DFT results

Task: estimate the MACE-MPA-0+D3(BJ) (machine-learned potential) result for BiS2Sb3Te4 (space group Pm).
Answer: enthalpy of formation -0.25 eV atom⁻¹

Task: estimate the MS2 result for Ba2PbS4Sr (space group P2/m).
Answer: enthalpy of formation -1.86 eV atom⁻¹

Q: What does vdW-DF2 give for Al4HfPt5 (space group P4/mmm)?
A: The enthalpy of formation is -0.91 eV atom⁻¹.

Task: estimate the LDA result for HfNbCN (space group R3m) (remark: doubtful: it includes the strain energy of another functional's geometry).
Answer: enthalpy of formation -1.38 eV atom⁻¹

Task: estimate the LDA result for NaRbS2Zn (space group P3m1) (remark: doubtful: it includes the strain energy of another functional's geometry).
Answer: enthalpy of formation -0.91 eV atom⁻¹

Q: What does HSE06 give for PTa (space group P-62m)?
A: The enthalpy of formation is -0.45 eV atom⁻¹.

Q: What does SG4 give for AsCsRb2 (space group Fm-3m)?
A: The enthalpy of formation is -0.19 eV atom⁻¹.

Q: What does PBEsol give for CoGaGe (space group F-43m)?
A: The enthalpy of formation is -0.21 eV atom⁻¹.

Q: What does PBEsol give for ordered Cd0.75Hg0.25SnSe (space group P3m1)?
A: The enthalpy of formation is -0.22 eV atom⁻¹.

Task: estimate the HSE06 result for AsBeNa (space group P-6m2) (remark: doubtful: it includes the strain energy of another functional's geometry).
Answer: enthalpy of formation -0.47 eV atom⁻¹

Q: What does r2SCAN give for BaMgS2 (space group Cmcm)?
A: The enthalpy of formation is -2.04 eV atom⁻¹.

Task: estimate the r2SCAN+D3(BJ) result for BiMg2O6Sb (space group R-3).
Answer: enthalpy of formation -2.09 eV atom⁻¹

Task: estimate the OFR2 result for AgAuNiSr (space group R3m).
Answer: enthalpy of formation -0.19 eV atom⁻¹

Task: estimate the r2SCAN result for BeSeTe4Zn4 (space group Imm2).
Answer: enthalpy of formation -0.58 eV atom⁻¹

Task: estimate the r2SCAN result for P2Zn (space group P6_3/mmc).
Answer: enthalpy of formation 0.14 eV atom⁻¹
As measured, P2Zn (phase not stated) has a formation enthalpy of -101.7 kJ/mol (298 K).

Q: What does HSE06 give for MoN2Ti (space group P-6) (remark: doubtful: it includes the strain energy of another functional's geometry)?
A: The enthalpy of formation is -1.06 eV atom⁻¹.

Task: estimate the r2SCAN result for OSZn2 (space group Cm).
Answer: enthalpy of formation -1.23 eV atom⁻¹

Task: estimate the r2SCAN result for GeLaNi2 (space group R-3m).
Answer: enthalpy of formation -0.57 eV atom⁻¹

Q: What does PET-MAD-S 1.6 (machine-learned potential) give for ordered CaCd0.5Zn0.5SeS (space group C2)?
A: The enthalpy of formation is -1.43 eV atom⁻¹.

Task: estimate the RPA@r2SCAN result for AuInLiY (space group F-43m).
Answer: enthalpy of formation -0.67 eV atom⁻¹

Task: estimate the OFR2 result for Na2PdF3Br (space group Amm2).
Answer: enthalpy of formation -1.83 eV atom⁻¹

Task: estimate the HSE06 result for H2HfSe (space group Pmn2_1).
Answer: enthalpy of formation -0.87 eV atom⁻¹

Q: What does rVV10 give for ordered Ga2Se0.5Te2.5 (space group R-3m)?
A: The enthalpy of formation is -0.17 eV atom⁻¹.

Task: estimate the revTPSS result for Ge2Si2WZr (space group P4mm).
Answer: enthalpy of formation -0.42 eV atom⁻¹